Calculated properties

Q: What does r²SCAN give for ScB2CO6 in P-1, No. 2?
A: The net magnetic moment μ is 0.00 μB/atom.

Task: estimate the GGA-PBE result for Ta2WReB6 in Amm2, No. 38.
Answer: mass density 13.66 g/cc, formation energy with respect to competing phases 75 meV/atom, atomization energy per atom 7.50 eV/atom and density of states at the Fermi energy 0.31 per eV per atom

Q: What does HSE06 give for KLaW2O8 in I-4?
A: The atomic volume is 15.0 A^3/atom.

Task: estimate the HSE06 result for NaSbSe2 in C2/c, No. 15.
Answer: computed lowest direct bandgap 1.15 eV
In experiments on NaSbSe2 (Fm-3m), the band gap is 1.3 eV (298 K, approximate).

Q: What does HSE06 give for PbICl in F-43m?
A: The computed lowest direct bandgap is 3.60 eV.

Task: estimate the r²SCAN result for Ce2W9O27 in R-3, No. 148.
Answer: atomic volume 13.4 A^3/atom

Task: estimate the HSE06 result for RbNaSi2H6 in Cm, No. 8.
Answer: computed lowest direct bandgap 3.61 eV

Task: estimate the r2SCAN+U result for betaII-Li2MnSiO4.
Answer: net magnetic moment μ 0.00 μB/atom

Q: What does r2SCAN+U give for CoThF6 in R-3 (remark: the magnetic order is undecided)?
A: The net magnetic moment μ is 0.38 μB/atom.

Task: estimate the r²SCAN result for OsSbTe in P21/c.
Answer: formation energy from the elements -0.13 eV/atom

Task: estimate the r²SCAN result for V3Mo2O12 in P-1, No. 2.
Answer: net magnetic moment μ 0.00 μB/atom

Q: What does r2SCAN+rVV10 give for ZrP2S6 in P42/m, No. 84?
A: The atomic volume is 23.7 A^3/atom.

Task: estimate the HSE06 result for Be2HBO3F2 in P1.
Answer: computed lowest direct bandgap 8.07 eV, mass density 2.07 g/cc and formation energy with respect to competing phases 48 meV/atom

Task: estimate the GGA-PBE result for ScBC3 in Pbam, No. 55.
Answer: formation energy from the elements -0.28 eV/atom

Task: estimate the r²SCAN result for Pa2Ru2Sn in I4/mmm, No. 139.
Answer: mass density 11.71 g/cc, formation energy with respect to competing phases 210 meV/atom, atomization energy per atom 6.14 eV/atom and density of states at the Fermi energy 0.72 per eV per atom

Task: estimate the GGA-PBEsol result for LiRhSe2 in P-3m1, No. 164.
Answer: mass density 6.35 g/cc